Within r²SCAN with spin–orbit coupling, Cs2AuTaS4 (space group Fddd) is found to have a r2SCAN gap with the coupling of 2.50 eV.
Y5Pt2As (space group I4/mcm) was studied in DFT-r2SCAN, where its mean Bader basin volume (Y) equals 17.9 Å³, its mean Bader basin volume (Pt) equals 33.6 Å³ and its mean Bader basin volume (As) equals 36.8 Å³.
Cs2Au2ZrTe4 (space group C222) was studied in r²SCAN+rVV10, where its energy above hull equals 0.0 meV/atom, its cohesive energy equals 3.70 eV/atom, its density equals 6.66 g/cm³ and its formation energy with spin-orbit coupling equals -0.893 eV/atom.
Within DFT-r2SCAN, Bi3O3(AsO4) (space group R3m, No. 160) is found to have an electrons per atom (filled shells, As 4p) of 1.2, a band centre from the valence band top (filled shells, As 4p) of -5.21 eV, an electrons per atom (filled shells, O 2p) of 5.0 and a band centre from the valence band top (filled shells, O 2p) of -2.72 eV.
Ca2Ir4ZnP3 (space group P-4m2, No. 115) was studied in DFT-r2SCAN, where its permittivity at 633 nm (ε1) equals 3.6 and its permittivity at 633 nm (ε2) equals 20.
Within r²SCAN+U+rVV10, Hg3MoTe2F6 (space group C2/m, No. 12) is found to have a mean spins with what they induce (Mo) of 2 μB.
YGe (space group I41/amd, No. 141) was studied in DFT-r2SCAN, where its field gradient Vzz (Y) equals -1.71 ×10²¹ V/m², its field gradient's asymmetry (Y) equals 0.27, its field gradient Vzz (Ge) equals -11.0 ×10²¹ V/m², its field gradient's asymmetry (Ge) equals 0.08, its quadrupole coupling size (Ge) equals 52.2 MHz and its highest NQR line (Ge) equals 8.70 MHz.
Bi2CuVO7 (space group P-1, No. 2) was studied in r²SCAN+U, where its magnetic moment equals 0.00 μB/atom.
Ca3CoN3 (space group Cmcm, No. 63) was studied in DFT-r2SCAN, where its bulk modulus equals 93 GPa.
Within DFT-r2SCAN, Y2CuZn7 (space group P-4m2, No. 115) is found to have a unscreened plasma energy of free electrons of 6.04 eV, a least unscreened plasma energy over polarisations of 5.48 eV, a lowest plasmon of 13.07 eV, a plasmonic quality −ε1/ε2 at 633 nm of 1.6, a sunlight absorbed by an opaque piece of 28 % and a daylight through a 10 nm film of 51 %.
Within DFT-r2SCAN, AgAu5Al (space group P4/mmm, No. 123) is found to have a shear modulus of 23.2 GPa, a Young's modulus of 65.6 GPa, a Poisson ratio of 0.42, a density of 14.9 g/cm³, a hydrostatic bulk modulus of 129 GPa and a universal anisotropy index of 1.1.
Within DFT-r2SCAN, SnV4Se8 (space group C2/m) is found to have an electrons per atom (filled shells, Sn 5s) of 1.6, a band centre from the Fermi level (filled shells, Sn 5s) of -6.42 eV, an electrons per atom (filled shells, Sn 5p) of 1.8, an electrons per atom (filled shells, V 3d) of 3.7, a band centre from the Fermi level (filled shells, V 3d) of -1.99 eV and an electrons per atom (filled shells, Se 4p) of 4.5.
InZrF5 (space group C2/c, No. 15) was studied in DFT-r2SCAN, where its calculated least direct gap slope with log volume equals 1.16 eV and its hydrostatic bulk modulus equals 10.0 GPa.
Within DFT-r2SCAN, Ni2Au2Zn3 (space group C2/m) is found to have a formation energy of -0.15 eV/atom.
Within r²SCAN+U, CsTiW2O8 (space group C2/m, No. 12) is found to have an electron mass (along a) of 0.87 m_e, an electron mass (along b) of 1.9 m_e and an electron mass (along c) of 8.8 m_e.
Within DFT-r2SCAN, Ca5Au3 (space group P63/mcm, No. 193) is found to have an interband ε2 (0.5 eV) of 60, an interband ε2 (0.75 eV) of 36, an interband ε2 (1 eV) of 31, an interband ε2 (1.25 eV) of 35, an interband ε2 (1.5 eV) of 28 and an interband ε2 (2 eV) of 9.8.
TiMn2Pt8 (space group C2/m, No. 12) was studied in DFT-r2SCAN, where its mean Bader charge (Ti) equals 1.70 e, its mean Bader charge (Mn) equals 1.03 e and its mean Bader charge (Pt) equals -0.47 e.
Within r²SCAN+rVV10, GaSnBiTe (space group R3m, No. 160) is found to have a states at the Fermi level of 0.042 per eV per atom.
Within DFT-r2SCAN, LiLa2IrO6 (space group P21/c) is found to have an electron effective mass of 5.60 m_e.
Within r²SCAN+rVV10, Na3La2PrTe6 (space group C2/m, No. 12) is found to have an electron effective mass of 0.49 m_e.
In3Ga12Sn (space group P4/mmm, No. 123) was studied in DFT-r2SCAN, where its formation energy equals 0.15 eV/atom.
Within r²SCAN+U, Ca2CrRuO6 (space group P21/c) is found to have a site moments (Cr) of 2.27 μB and a site moments (Ru) of -1.47 μB.
NbFe6Al5 (space group Immm) was studied in DFT-r2SCAN, where its electrons per atom (filled shells, Nb 4d) equals 4.4, its band centre from the Fermi level (filled shells, Nb 4d) equals -2.74 eV, its electrons per atom (filled shells, Fe 3d) equals 6.9, its band centre from the Fermi level (filled shells, Fe 3d) equals -2.27 eV, its electrons per atom (filled shells, Al 3p) equals 2.4 and its band centre from the Fermi level (filled shells, Al 3p) equals -3.82 eV.
Ta3GeB2 (space group P63/mmc, No. 194) was studied in DFT-r2SCAN, where its absorption of a small sphere in water (400 to 700 nm) equals 13 μm²/μm³ and its absorption of a small sphere in water (700 to 1350 nm) equals 4.9 μm²/μm³.